compound & space group & functional & result \\
\hline
AgICl$_2$ & C2/m, No. 12 & r2SCAN+rVV10 shifted to the HSE06 gap & calculated absorption threshold measured from the band-gap energy 0.47 eV; direct optical absorption onset E$_{onset}$ at 10 μm⁻¹ 2.94 eV; absorption coefficient at 589 nm from direct transitions 0.85 per μm; ideal solar cell efficiency for a 0.5 μm thick absorber with direct absorption only 19.4 % \\
Al$_5$As$_3$Se$_3$ & Pmm2, No. 25 & HSE06 hybrid DFT & calculated E$_g$ (direct) 2.07 eV; calculated fundamental gap including spin–orbit effects 2.06 eV \\
Fe4Pd5Au & P4/mmm & r2SCAN meta-GGA & R(450 nm) 56 %; R(550 nm) 59 %; R(633 nm) 63 %; R(650 nm) 63 % \\
intermetallic LiAuSn & P6$_3$/mmc, No. 194 & r2SCAN meta-GGA & elastic constant C$_{11}$ 123 GPa; elastic constant C$_{12}$ 83.6 GPa; elastic constant C$_{13}$ 29.9 GPa; elastic constant C$_{33}$ 109 GPa; elastic constant C$_{44}$ 8.3 GPa \\
Nb$_4$GeC$_2$As & P$\bar{6}$m2, No. 187 & r2SCAN meta-GGA & V$_{zz}$(Ge) -11.9 ×10²¹ V/m²; Ge quadrupolar asymmetry parameter η$_Q$ 0.00; magnitude of the Ge quadrupole coupling constant 56.6 MHz; Ge NQR frequency ν$_{NQR}$ (highest line) 9.44 MHz; V$_{zz}$(C) 0.15 ×10²¹ V/m²; C quadrupolar asymmetry parameter η$_Q$ 0.00 \\
PaCsTe$_2$Cl & P2$_1$/m, No. 11 & r2SCAN+rVV10 & first-neighbor distance r(Pa–Cl) 2.61 Å; first-neighbor distance r(Pa–Te) 3.03 Å; first-neighbor distance r(Cs–Cl) 3.38 Å \\
Nb2Mn3Co & P63/mmc & r2SCAN meta-GGA & mean atoms-in-molecules (AIM) charge on Nb 0.72 e; mean atoms-in-molecules (AIM) charge on Mn -0.21 e; mean atoms-in-molecules (AIM) charge on Co -0.82 e \\
FeThBr6 & C2/c & r2SCAN+U+rVV10 & a-axis hole mass m$_h$,a 5.9 m_0 \\